Within HSE, orthorhombic LaBiSe₃ (Cmcm) is found to have a computed E_g (direct) of 1.39 eV, a computed SOC-corrected band gap of 0.43 eV and a computed direct band gap with SOC of 0.43 eV.
trigonal AgMgScF₆ (P3̄1c) was studied in HSE, where its computed E_g (direct) equals 5.25 eV and its computed SOC-corrected band gap equals 5.16 eV.
Within r²SCAN, MgPtSc2O6 (R-3) is found to have a computed E_g (direct) of 2.64 eV and a computed SOC-corrected band gap of 2.63 eV.
monoclinic C₁₈H₃₈N₄O₇ (C2) was studied in HSE, where its computed E_g (direct) equals 6.49 eV and its computed SOC-corrected band gap equals 6.35 eV.